First-principles data

[r2SCAN] tetragonal Sn2Ba5Sb (#140), 119Sn Mössbauer spectrum: Sn isomer shift relative to CaSnO3 or SnO2 = 1.94 mm/s, tin quadrupole splitting Δ = -1.68 mm/s, electric field gradient (EFG) V_zz at tin nuclei = 20.2 ×10²¹ V/m², tin electric field gradient (EFG) asymmetry parameter = 0.19
[r2SCAN] tetragonal Sn2Pt2Rh4B (#139), 119Sn Mössbauer spectrum: Sn isomer shift relative to CaSnO3 or SnO2 = 1.42 mm/s, tin quadrupole splitting Δ = 0.30 mm/s, electric field gradient (EFG) V_zz at tin nuclei = -3.67 ×10²¹ V/m², tin electric field gradient (EFG) asymmetry parameter = 0.00
[r2SCAN] FeSn3Se (Pm-3m), 119Sn Mössbauer spectrum: Sn isomer shift relative to CaSnO3 or SnO2 = 2.67 mm/s, tin quadrupole splitting Δ = 4.91 mm/s, electric field gradient (EFG) V_zz at tin nuclei = -59.3 ×10²¹ V/m², tin electric field gradient (EFG) asymmetry parameter = 0.00
[r2SCAN] hexagonal SnRhSm (#189), 119Sn Mössbauer spectrum: Sn isomer shift relative to CaSnO3 or SnO2 = 1.74 mm/s, tin quadrupole splitting Δ = 0.47 mm/s, electric field gradient (EFG) V_zz at tin nuclei = -5.44 ×10²¹ V/m², tin electric field gradient (EFG) asymmetry parameter = 0.47
[r²SCAN+rVV10] monoclinic SnFr2TeSe2 (#12), 119Sn Mössbauer spectrum: Sn isomer shift relative to CaSnO3 or SnO2 = 1.61 mm/s, tin quadrupole splitting Δ = 1.19 mm/s, electric field gradient (EFG) V_zz at tin nuclei = -13.1 ×10²¹ V/m², tin electric field gradient (EFG) asymmetry parameter = 0.79
[r2SCAN] Pd7SnAs2 (I4/mmm), 119Sn Mössbauer spectrum: Sn isomer shift relative to CaSnO3 or SnO2 = 1.57 mm/s, tin quadrupole splitting Δ = 0.18 mm/s, electric field gradient (EFG) V_zz at tin nuclei = -2.13 ×10²¹ V/m², tin electric field gradient (EFG) asymmetry parameter = 0.00
[r2SCAN] PtSnTe (Pca21), 119Sn Mössbauer spectrum: Sn isomer shift relative to CaSnO3 or SnO2 = 2.01 mm/s, tin quadrupole splitting Δ = -1.62 mm/s, electric field gradient (EFG) V_zz at tin nuclei = 19.5 ×10²¹ V/m², tin electric field gradient (EFG) asymmetry parameter = 0.14
[r²SCAN+rVV10] K2Ag2SnS4 (P2/c), 119Sn Mössbauer spectrum: Sn isomer shift relative to CaSnO3 or SnO2 = 1.33 mm/s, tin quadrupole splitting Δ = 0.47 mm/s, electric field gradient (EFG) V_zz at tin nuclei = -5.22 ×10²¹ V/m², tin electric field gradient (EFG) asymmetry parameter = 0.69
[r2SCAN] hexagonal Sn2Pd6Se (#189), 119Sn Mössbauer spectrum: Sn isomer shift relative to CaSnO3 or SnO2 = 1.65 mm/s, tin quadrupole splitting Δ = -1.40 mm/s, electric field gradient (EFG) V_zz at tin nuclei = 16.8 ×10²¹ V/m², tin electric field gradient (EFG) asymmetry parameter = 0.00
[r²SCAN+rVV10] monoclinic FeSn2B2O6 (#12), 119Sn Mössbauer spectrum: Sn isomer shift relative to CaSnO3 or SnO2 = 3.14 mm/s, tin quadrupole splitting Δ = 2.13 mm/s, electric field gradient (EFG) V_zz at tin nuclei = -25.5 ×10²¹ V/m², tin electric field gradient (EFG) asymmetry parameter = 0.19
[r2SCAN] trigonal Sn6InBa2 (#164), 119Sn Mössbauer spectrum: Sn isomer shift relative to CaSnO3 or SnO2 = 2.40 mm/s, tin quadrupole splitting Δ = -0.87 mm/s, electric field gradient (EFG) V_zz at tin nuclei = 10.1 ×10²¹ V/m², tin electric field gradient (EFG) asymmetry parameter = 0.50
[r²SCAN+rVV10] monoclinic BiSnGa2 (#11), 119Sn Mössbauer spectrum: Sn isomer shift relative to CaSnO3 or SnO2 = 2.60 mm/s, tin quadrupole splitting Δ = -0.35 mm/s, electric field gradient (EFG) V_zz at tin nuclei = 4.20 ×10²¹ V/m², tin electric field gradient (EFG) asymmetry parameter = 0.33
[r2SCAN] tetragonal BiSn2Ag2 (#127), 119Sn Mössbauer spectrum: Sn isomer shift relative to CaSnO3 or SnO2 = 2.86 mm/s, tin quadrupole splitting Δ = 0.68 mm/s, electric field gradient (EFG) V_zz at tin nuclei = -7.99 ×10²¹ V/m², tin electric field gradient (EFG) asymmetry parameter = 0.42
[r2SCAN] tetragonal Sn2PtPdBa (#119), 119Sn Mössbauer spectrum: Sn isomer shift relative to CaSnO3 or SnO2 = 1.90 mm/s, tin quadrupole splitting Δ = -0.90 mm/s, electric field gradient (EFG) V_zz at tin nuclei = 10.7 ×10²¹ V/m², tin electric field gradient (EFG) asymmetry parameter = 0.25
[r2SCAN] orthorhombic SnRuLa (#62), 119Sn Mössbauer spectrum: Sn isomer shift relative to CaSnO3 or SnO2 = 1.77 mm/s, tin quadrupole splitting Δ = -0.93 mm/s, electric field gradient (EFG) V_zz at tin nuclei = 9.87 ×10²¹ V/m², tin electric field gradient (EFG) asymmetry parameter = 0.92
[r2SCAN] orthorhombic SnIn3Cu4 (#25), 119Sn Mössbauer spectrum: Sn isomer shift relative to CaSnO3 or SnO2 = 2.22 mm/s, tin quadrupole splitting Δ = -0.53 mm/s, electric field gradient (EFG) V_zz at tin nuclei = 5.87 ×10²¹ V/m², tin electric field gradient (EFG) asymmetry parameter = 0.74
[r2SCAN] monoclinic SnIn3 (#12), 119Sn Mössbauer spectrum: Sn isomer shift relative to CaSnO3 or SnO2 = 2.87 mm/s, tin quadrupole splitting Δ = -0.25 mm/s, electric field gradient (EFG) V_zz at tin nuclei = 3.05 ×10²¹ V/m², tin electric field gradient (EFG) asymmetry parameter = 0.22
[r2SCAN] InGa3Sn2 (Cmcm), 119Sn Mössbauer spectrum: Sn isomer shift relative to CaSnO3 or SnO2 = 2.57 mm/s, tin quadrupole splitting Δ = -0.27 mm/s, electric field gradient (EFG) V_zz at tin nuclei = 3.25 ×10²¹ V/m², tin electric field gradient (EFG) asymmetry parameter = 0.32
[r²SCAN+rVV10] monoclinic SnHfK2Te4 (#10), 119Sn Mössbauer spectrum: Sn isomer shift relative to CaSnO3 or SnO2 = 3.56 mm/s, tin quadrupole splitting Δ = -0.17 mm/s, electric field gradient (EFG) V_zz at tin nuclei = 2.09 ×10²¹ V/m², tin electric field gradient (EFG) asymmetry parameter = 0.21
[r2SCAN] tetragonal Sn2PtBaGe (#107), 119Sn Mössbauer spectrum: Sn isomer shift relative to CaSnO3 or SnO2 = 2.18 mm/s, tin quadrupole splitting Δ = -1.62 mm/s, electric field gradient (EFG) V_zz at tin nuclei = 19.4 ×10²¹ V/m², tin electric field gradient (EFG) asymmetry parameter = 0.23
[r²SCAN+rVV10] monoclinic SnBa3P3 (#14), 119Sn Mössbauer spectrum: Sn isomer shift relative to CaSnO3 or SnO2 = 1.68 mm/s, tin quadrupole splitting Δ = 0.38 mm/s, electric field gradient (EFG) V_zz at tin nuclei = -4.45 ×10²¹ V/m², tin electric field gradient (EFG) asymmetry parameter = 0.33
[r²SCAN+rVV10] monoclinic Bi2Sn (#12), 119Sn Mössbauer spectrum: Sn isomer shift relative to CaSnO3 or SnO2 = 2.52 mm/s, tin quadrupole splitting Δ = -0.26 mm/s, electric field gradient (EFG) V_zz at tin nuclei = 3.15 ×10²¹ V/m², tin electric field gradient (EFG) asymmetry parameter = 0.25
[r2SCAN] hexagonal SnZnHf4N2 (#187), 119Sn Mössbauer spectrum: Sn isomer shift relative to CaSnO3 or SnO2 = 1.96 mm/s, tin quadrupole splitting Δ = 1.97 mm/s, electric field gradient (EFG) V_zz at tin nuclei = -23.8 ×10²¹ V/m², tin electric field gradient (EFG) asymmetry parameter = 0.00
[r2SCAN] rhombohedral SnRb2Te3O12 (#166), 119Sn Mössbauer spectrum: Sn isomer shift relative to CaSnO3 or SnO2 = -0.07 mm/s, tin quadrupole splitting Δ = 0.11 mm/s, electric field gradient (EFG) V_zz at tin nuclei = -1.36 ×10²¹ V/m², tin electric field gradient (EFG) asymmetry parameter = 0.00
[r2SCAN] monoclinic SnPtCa2 (#11), 119Sn Mössbauer spectrum: Sn isomer shift relative to CaSnO3 or SnO2 = 1.82 mm/s, tin quadrupole splitting Δ = -0.40 mm/s, electric field gradient (EFG) V_zz at tin nuclei = 4.83 ×10²¹ V/m², tin electric field gradient (EFG) asymmetry parameter = 0.20
[r2SCAN] tetragonal Sn2Ti6O (#139), 119Sn Mössbauer spectrum: Sn isomer shift relative to CaSnO3 or SnO2 = 1.48 mm/s, tin quadrupole splitting Δ = -0.09 mm/s, electric field gradient (EFG) V_zz at tin nuclei = 1.10 ×10²¹ V/m², tin electric field gradient (EFG) asymmetry parameter = 0.00
[r2SCAN] orthorhombic SnAlZnSc (#47), 119Sn Mössbauer spectrum: Sn isomer shift relative to CaSnO3 or SnO2 = 1.82 mm/s, tin quadrupole splitting Δ = -1.29 mm/s, electric field gradient (EFG) V_zz at tin nuclei = 15.5 ×10²¹ V/m², tin electric field gradient (EFG) asymmetry parameter = 0.02
[r2SCAN] MgAg7In2Sn2 (I4/mmm), 119Sn Mössbauer spectrum: Sn isomer shift relative to CaSnO3 or SnO2 = 2.65 mm/s, tin quadrupole splitting Δ = 0.64 mm/s, electric field gradient (EFG) V_zz at tin nuclei = -7.71 ×10²¹ V/m², tin electric field gradient (EFG) asymmetry parameter = 0.02
[r2SCAN] hexagonal Sn3InLa5 (#193), 119Sn Mössbauer spectrum: Sn isomer shift relative to CaSnO3 or SnO2 = 1.93 mm/s, tin quadrupole splitting Δ = 0.61 mm/s, electric field gradient (EFG) V_zz at tin nuclei = -7.38 ×10²¹ V/m², tin electric field gradient (EFG) asymmetry parameter = 0.00
[r2SCAN] orthorhombic SnGaYLa (#38), 119Sn Mössbauer spectrum: Sn isomer shift relative to CaSnO3 or SnO2 = 1.80 mm/s, tin quadrupole splitting Δ = 0.78 mm/s, electric field gradient (EFG) V_zz at tin nuclei = 8.25 ×10²¹ V/m², tin electric field gradient (EFG) asymmetry parameter = 0.97
[r²SCAN+rVV10] hexagonal Ta3SnTe6 (#193), 119Sn Mössbauer spectrum: Sn isomer shift relative to CaSnO3 or SnO2 = 3.59 mm/s, tin quadrupole splitting Δ = -0.30 mm/s, electric field gradient (EFG) V_zz at tin nuclei = 3.64 ×10²¹ V/m², tin electric field gradient (EFG) asymmetry parameter = 0.00
[r2SCAN] tetragonal Sn2Ta5Si (#140), 119Sn Mössbauer spectrum: Sn isomer shift relative to CaSnO3 or SnO2 = 1.45 mm/s, tin quadrupole splitting Δ = -1.16 mm/s, electric field gradient (EFG) V_zz at tin nuclei = 13.7 ×10²¹ V/m², tin electric field gradient (EFG) asymmetry parameter = 0.34